Crystal; Space group; experiment; Method; Shear modulus of elasticity [GPa]; Elastic modulus [GPa]
Heusler Fe2VSi; -; -; DFT (r2SCAN); 131; 325
Mn4Fe3Al intermetallic; R-3m, No. 166; -; DFT (r2SCAN); 43; 108
GeNbTe6; Pm, No. 6; -; DFT (r2SCAN); 13; 32
zirconium nickel silicide (ZrNi2Si3); I4/mmm, No. 139; -; DFT (r2SCAN); 105; 261
ordered NiGe0.125Si0.875; P-1, No. 2; -; DFT (r2SCAN); 87; 224
strontium yttrium fluoride (SrYF5); C2/c, No. 15; -; DFT (r2SCAN); 32; 85
Sc2CoCuSn2; P3m1; -; DFT (r2SCAN); 55; 136
ilmenite-type CuVO3; R-3; -; DFT (r2SCAN); 38; 106
defect chalcopyrite zinc gallium telluride; -; -; r2SCAN+rVV10; 23; 58
nickel boride (NiB4); R-3m, No. 166; -; DFT (r2SCAN); 172; 422
L10 CuAu; P4/mmm, No. 123; CuAu (fcc, Fm-3m): Young's modulus 102.97 GPa (polycrystal); DFT (r2SCAN); 31; 86
barium tantalum oxide (BaTaO3); Pm-3m, No. 221; -; DFT-PBEsol; 98; 253
vanadium carbide (V3C2); Cmcm, No. 63; -; DFT (r2SCAN); 173; 433
Ni3P (trinickel phosphide); I-4, No. 82; -; DFT (r2SCAN); 63; 173
CdTeI; C2/m, No. 12; -; r2SCAN+rVV10; 7; 19
L12 ScGa3; Pm-3m, No. 221; -; DFT (r2SCAN); 42; 108